Simulation summary

Formula, Space group, Functional, Remark, Energy of formation [eV per atom]
Ca6O2Se3, "C2/m, monoclinic", DFT-LDA, doubtful: it includes the strain energy of another functional's geometry, -2.14
ordered In0.4Al0.6As, "R3m, rhombohedral", PET-OMat-S (machine-learned potential), -, -0.36
ordered Mg0.25Zn0.75S0.75Se0.25, "Cm, monoclinic", BEEF-vdW, -, -0.99
MoNb2RhRu4, "P4/mmm, tetragonal", MACE-MPA-0 (machine-learned potential), -, -0.12